Sn2WMoSe8 (tin tungsten molybdenum selenide) [Imm2, orthorhombic]; DFT-r2SCAN; DOS near EF (about ±0.4 eV) 0.186 states/eV per atom
Pt2SSe3 [P21/m, monoclinic], under uniaxial strain of -1.5% in the [001] direction; GFN1-xTB (tight binding) (remark: doubtful: it relaxed to a cell whose proportions differ from the given one's by over 8%); DOS near EF (about ±0.4 eV) 0.144 states/eV per atom; strain energy 0.161 meV atom⁻¹; uniaxial stress (+ tensile, − compressive) -0.205 GPa
TaNb3O8 (tantalum niobium oxide) [C2/m, monoclinic], at p = 10 GPa; DFT-PBE; DOS near EF (about ±0.4 eV) 0.425 states/eV per atom
HfZrN2 (hafnium zirconium nitride) [P3m1, trigonal], at p = 12 GPa; WC; DOS near EF (about ±0.4 eV) 0.245 states/eV per atom
intermetallic CoPtCu2Al8 [C222, orthorhombic]; DFT-PBE; DOS near EF (about ±0.4 eV) 0.438 states/eV per atom
Fe2CO [R-3m], spins alternating (11-20) planes; DFT-PBEsol; DOS near EF (about ±0.4 eV) 0.801 states/eV per atom; largest atomic spin magnetic moment 1.697 Bohr magnetons
Cd3Ga2O5Cl2 [I4/mmm, tetragonal]; DFT (LDA) (remark: doubtful); DOS near EF (about ±0.4 eV) 0.047 states/eV per atom
VNbMo2O10 [P4mm], +1.2% shear strain between [001] and [100]; DFT-PBE; DOS near EF (about ±0.4 eV) 0.250 states/eV per atom; spin polarization ratio near the Fermi energy -10.10 %; largest atomic spin magnetic moment 0.545 Bohr magnetons; strain energy 0.147 meV atom⁻¹; shear stress σs 0.240 GPa
Ni4GeSi [Pmn21]; DFT-PBEsol; DOS near EF (about ±0.4 eV) 0.437 states/eV per atom
monoclinic Nb6C5 [C2/m, monoclinic], +2.4% biaxial strain in (001), no Poisson relaxation; DFT-PBEsol; DOS near EF (about ±0.4 eV) 0.360 states/eV per atom; mean in-plane normal stress in the tension-positive convention 12.96 GPa
intermetallic FePt2Cu [Pmmm, orthorhombic], uniaxial [010] strain of +2%, laterally clamped; DFT-PBEsol; DOS near EF (about ±0.4 eV) 0.742 states/eV per atom; largest atomic spin magnetic moment 3.104 Bohr magnetons; uniaxial stress (+ tensile, − compressive) 5.826 GPa
intermetallic Pd2Au2In3Sn [Amm2, orthorhombic], uniaxial [001] strain of +2.4%, laterally clamped; DFT (LDA); DOS near EF (about ±0.4 eV) 0.337 states/eV per atom; uniaxial stress (+ tensile, − compressive) 3.461 GPa